Computed values

We ran DFT (r2SCAN) on Sr3Rh2Ga9 [Immm] and found that its average net Bader charge per Sr atom is 1.34 e, its average net Bader charge per Rh atom is -0.95 e and its average net Bader charge per Ga atom is -0.24 e.
When Ba2 N1 Nb1 O3 [Immm, orthorhombic] is calculated with DFT (r2SCAN), the average net Bader charge per Ba atom is 1.52 e, the average net Bader charge per Nb atom is 2.67 e, the average net Bader charge per O atom is -1.36 e and the average net Bader charge per N atom is -1.61 e.
We ran DFT (r2SCAN) on Cu1 F6 Mg1 Rh1 [P4₂nm, tetragonal] and found that its average net Bader charge per Cu atom is 1.05 e, its average net Bader charge per Mg atom is 1.80 e, its average net Bader charge per Rh atom is 1.56 e and its average net Bader charge per F atom is -0.73 e.
We ran r2SCAN+rVV10 on RbLiHg2Cl6 [R-3] and found that its average net Bader charge per Rb atom is 0.89 e, its average net Bader charge per Li atom is 0.91 e, its average net Bader charge per Hg atom is 0.95 e and its average net Bader charge per Cl atom is -0.62 e.
We ran r2SCAN+rVV10 on Br7 Cs4 Ga1 [C2, monoclinic] and found that its average net Bader charge per Cs atom is 0.84 e, its average net Bader charge per Ga atom is 1.42 e and its average net Bader charge per Br atom is -0.68 e.
When LaPd2Bi [P63/mmc] is calculated with DFT (r2SCAN), the average net Bader charge per La atom is 1.59 e, the average net Bader charge per Pd atom is -0.70 e and the average net Bader charge per Bi atom is -0.20 e.
When Ca2Fe(PO4)2·4H2O [P-1] is calculated with r2SCAN+U, the average net Bader charge per Ca atom is 1.67 e, the average net Bader charge per Fe atom is 1.51 e, the average net Bader charge per H atom is 0.64 e, the average net Bader charge per P atom is 3.86 e and the average net Bader charge per O atom is -1.47 e.
When Ag2 Cl4 Co1 [I4̄2m, tetragonal] is calculated with r2SCAN+U+rVV10, the average net Bader charge per Ag atom is 0.61 e, the average net Bader charge per Co atom is 1.22 e and the average net Bader charge per Cl atom is -0.61 e.
When Cr1 W2 [I4/mmm, tetragonal] is calculated with DFT (r2SCAN), the average net Bader charge per W atom is -0.15 e and the average net Bader charge per Cr atom is 0.30 e.
We ran DFT (r2SCAN) on Ge2 In3 La3 Rh1 [P6̄2m, hexagonal] and found that its average net Bader charge per La atom is 1.39 e, its average net Bader charge per Rh atom is -1.21 e, its average net Bader charge per In atom is -0.07 e and its average net Bader charge per Ge atom is -1.38 e.
We ran DFT (r2SCAN) on ordered Mg₀.₇₅Zn₀.₂₅Pd [I4/mmm, tetragonal] and found that its average net Bader charge per Mg atom is 1.59 e, its average net Bader charge per Pd atom is -1.27 e and its average net Bader charge per Zn atom is 0.30 e.
When C2 Lu2 Re1 [Pnma, orthorhombic] is calculated with DFT (r2SCAN), the average net Bader charge per Lu atom is 1.71 e, the average net Bader charge per Re atom is 0.05 e and the average net Bader charge per C atom is -1.73 e.
When Ni3 Zn22 [C2/m, monoclinic] is calculated with DFT (r2SCAN), the average net Bader charge per Ni atom is -0.45 e and the average net Bader charge per Zn atom is 0.06 e.
We ran DFT (r2SCAN) on MgIn9Ga2 [P4/mmm] and found that its average net Bader charge per Mg atom is 1.42 e, its average net Bader charge per In atom is -0.13 e and its average net Bader charge per Ga atom is -0.12 e.
We ran DFT (r2SCAN) on Nb1 Pd2 V1 [P4/mmm, tetragonal] and found that its average net Bader charge per Nb atom is 0.96 e, its average net Bader charge per V atom is 0.86 e and its average net Bader charge per Pd atom is -0.91 e.
When In1 Nb4 S8 [F4̄3m, cubic] is calculated with DFT (r2SCAN), the average net Bader charge per In atom is 1.37 e, the average net Bader charge per Nb atom is 1.66 e and the average net Bader charge per S atom is -1.00 e.
When Al1 Au6 Zn2 [C2/m, monoclinic] is calculated with DFT (r2SCAN), the average net Bader charge per Au atom is -0.52 e, the average net Bader charge per Zn atom is 0.62 e and the average net Bader charge per Al atom is 1.91 e.
When Ga2 Hf2 Ir1 [P4/mnc, tetragonal] is calculated with DFT (r2SCAN), the average net Bader charge per Hf atom is 1.54 e, the average net Bader charge per Ir atom is -1.59 e and the average net Bader charge per Ga atom is -0.75 e.
When Y3Mg2Pd3 [P63/mcm] is calculated with DFT (r2SCAN), the average net Bader charge per Y atom is 1.44 e, the average net Bader charge per Mg atom is 1.46 e and the average net Bader charge per Pd atom is -2.42 e.
When Fe2Ni8Sn [C2/m] is calculated with DFT (r2SCAN), the average net Bader charge per Fe atom is 0.46 e, the average net Bader charge per Ni atom is -0.18 e and the average net Bader charge per Sn atom is 0.48 e.
We ran DFT (r2SCAN) on Hf6 In1 Zr1 [Amm2, orthorhombic] and found that its average net Bader charge per Hf atom is 0.13 e, its average net Bader charge per Zr atom is 0.51 e and its average net Bader charge per In atom is -1.32 e.
When Au1 K5 Sb2 [R3̄m, rhombohedral] is calculated with r2SCAN+rVV10, the average net Bader charge per K atom is 0.73 e, the average net Bader charge per Au atom is -0.91 e and the average net Bader charge per Sb atom is -1.37 e.
When Fe1 O4 Rb2 [Pnma, orthorhombic] is calculated with r2SCAN+U, the average net Bader charge per Rb atom is 0.89 e, the average net Bader charge per Fe atom is 1.86 e and the average net Bader charge per O atom is -0.91 e.
We ran DFT (r2SCAN) on Nb2 Ru4 Zn3 [P3̄m1, trigonal] and found that its average net Bader charge per Nb atom is 1.26 e, its average net Bader charge per Ru atom is -0.76 e and its average net Bader charge per Zn atom is 0.17 e.
We ran DFT (r2SCAN) on Ir3 Ru1 [I4/mmm, tetragonal] and found that its average net Bader charge per Ru atom is 0.35 e and its average net Bader charge per Ir atom is -0.12 e.
We ran DFT (r2SCAN) on K1 Mo2 O8 Y1 [Pbcn, orthorhombic] and found that its average net Bader charge per K atom is 0.90 e, its average net Bader charge per Y atom is 2.33 e, its average net Bader charge per Mo atom is 2.75 e and its average net Bader charge per O atom is -1.09 e.
When Cu3 Pd1 Zn1 [C2/m, monoclinic] is calculated with DFT (r2SCAN), the average net Bader charge per Pd atom is -0.49 e, the average net Bader charge per Cu atom is 0.05 e and the average net Bader charge per Zn atom is 0.33 e.
We ran DFT (r2SCAN) on Ba1 Ir1 O3 [P6₃/mmc, hexagonal] and found that its average net Bader charge per Ba atom is 1.65 e, its average net Bader charge per Ir atom is 1.56 e and its average net Bader charge per O atom is -1.07 e.
When Ba2 O6 Pt1 Rh1 [C2/m, monoclinic] is calculated with DFT (r2SCAN), the average net Bader charge per Ba atom is 1.62 e, the average net Bader charge per Pt atom is 1.54 e, the average net Bader charge per Rh atom is 1.49 e and the average net Bader charge per O atom is -1.05 e.
When Ge2 Mn1 Sc2 [P4/mbm, tetragonal] is calculated with DFT (r2SCAN), the average net Bader charge per Sc atom is 1.50 e, the average net Bader charge per Mn atom is 0.04 e and the average net Bader charge per Ge atom is -1.52 e.
When In2 Mg1 S4 [R3̄m, rhombohedral] is calculated with r2SCAN+rVV10, the average net Bader charge per Mg atom is 1.70 e, the average net Bader charge per In atom is 1.32 e and the average net Bader charge per S atom is -1.08 e.
When Al1 Nb2 Sc1 [P4/mmm, tetragonal] is calculated with DFT (r2SCAN), the average net Bader charge per Sc atom is 1.35 e, the average net Bader charge per Nb atom is -0.29 e and the average net Bader charge per Al atom is -0.77 e.